First-principles data

r²SCAN gives the (100) surface of Ti2VSi2 [P4/mbm] (12.9 Å film) a net spin moment of 0.31 μ_B/atom.
r²SCAN gives the (100) surface of VMoTaO6 [P-421m] (4.8 Å film) a net spin moment of 0.22 μ_B/atom.